Simulation summary

NbMoSn4 in I4/mcm, No. 140
functional: r²SCAN
states at Fermi level with spin-orbit coupling: 0.20 per eV per atom

RbNaTlSe2 in C2/m, No. 12
functional: r2SCAN+rVV10
states at Fermi level with spin-orbit coupling: 0.10 per eV per atom

SrRh4Sb12 in Im-3
functional: r²SCAN
states at Fermi level with spin-orbit coupling: 0.49 per eV per atom

Y5ZnTe4 in I4/m
functional: r2SCAN+rVV10
states at Fermi level with spin-orbit coupling: 0.33 per eV per atom

NbWPt14 in P4/mmm, No. 123
functional: r²SCAN
states at Fermi level with spin-orbit coupling: 0.83 per eV per atom
cohesive energy with spin-orbit coupling: 5.65 eV/atom

PtSn2 in Pnnm
functional: r²SCAN
states at Fermi level with spin-orbit coupling: 0.52 per eV per atom

ScAuIn2 in P4/mmm, No. 123
functional: r²SCAN
states at Fermi level with spin-orbit coupling: 0.44 per eV per atom

Nb6NiIr in Pm-3, No. 200
functional: r²SCAN
states at Fermi level with spin-orbit coupling: 0.73 per eV per atom
cohesive energy with spin-orbit coupling: 6.42 eV/atom